Ru2LaCaGe2 [P4mm] was studied in r²SCAN, where its electrons per atom (filled shells, Ge 4s) equals 1.4, its band centre from the Fermi level (filled shells, Ge 4s) equals -9.12 eV, its electrons per atom (filled shells, Ge 4p) equals 3.0 and its band centre from the Fermi level (filled shells, Ge 4p) equals -3.13 eV.

Within r²SCAN, Ga2CuNiSr2 [Ibam] is found to have an electrons per atom (filled shells, Ga 4p) of 2.9 and a band centre from the Fermi level (filled shells, Ga 4p) of -2.10 eV.

Sn2Ti4Hf3 [C2/m] was studied in r²SCAN, where its electrons per atom (filled shells, Hf 5d) equals 3.2, its band centre from the Fermi level (filled shells, Hf 5d) equals -1.78 eV, its electrons per atom (filled shells, Ti 3d) equals 2.9, its band centre from the Fermi level (filled shells, Ti 3d) equals -1.29 eV, its electrons per atom (filled shells, Sn 5s) equals 1.3 and its band centre from the Fermi level (filled shells, Sn 5s) equals -8.38 eV.

Within r²SCAN, Sc8Fe2Al [C2/m] is found to have an electrons per atom (filled shells, Sc 3d) of 1.9, a band centre from the Fermi level (filled shells, Sc 3d) of -1.37 eV, an electrons per atom (filled shells, Fe 3d) of 6.9, a band centre from the Fermi level (filled shells, Fe 3d) of -2.01 eV, an electrons per atom (filled shells, Al 3p) of 3.0 and a band centre from the Fermi level (filled shells, Al 3p) of -1.78 eV.